Calculated properties

B3 beryllium sulfide | TASK | calculated VBM–CBM gap 4.36 eV; vs experimental value: band gap = 5.5 eV